{"formula": "HfTiCu2Si4", "sg": "P4mm", "xc": "r²SCAN", "C11 [GPa]": 248, "C12 [GPa]": 110, "C13 [GPa]": 92.4, "C33 [GPa]": 199, "C44 [GPa]": 120, "C66 [GPa]": 122}
{"formula": "Y2FeIrAl4", "sg": "Amm2, no. 38", "xc": "r²SCAN", "C44 [GPa]": 39.8, "C55 [GPa]": 54.3, "C66 [GPa]": 84.7}
{"formula": "TiTaB4", "sg": "P6/mmm, no. 191", "xc": "r²SCAN", "C11 [GPa]": 670, "C12 [GPa]": 98.9, "C13 [GPa]": 150, "C33 [GPa]": 472, "C44 [GPa]": 260}
{"formula": "MgAg3Au2", "sg": "R32, no. 155", "xc": "r²SCAN", "C11 [GPa]": 164, "C12 [GPa]": 101, "C13 [GPa]": 70.9, "C33 [GPa]": 168, "C44 [GPa]": 22.4, "C14 [GPa]": 0.4}